r2SCAN+rVV10 predicts that a ferroelectric Pca2_1 HfO<sub>2</sub>(001) film sandwiched between Mo(110) electrodes under short-circuit conditions (8 cation planes thick, bcc Mo strained to fit the film, abrupt single-domain model, polarization counted from cubic fluorite, with 1/2 O added for each outermost cation at its top interface, polarized toward the top interface, planes counted from the interface that the polarization points away from) (remark: not checked against measurements) has a plane-resolved DOS at E = E<sub>F</sub> in cation plane no. 7 of 0.0058 per eV per cation and a plane-resolved DOS at E = E<sub>F</sub> in cation plane no. 8 of 0.086 per eV per cation.